BiTiHf (Pnma, #62) / HSE06 / electronic density of states near the Fermi level (within about 0.4 eV) 0.510 states/eV per atom
Ir3S8 (R-3), Se substituting for S (4-fold site), 1 in 24 / optB88-vdW / electronic density of states near the Fermi level (within about 0.4 eV) 0.296 states/eV per atom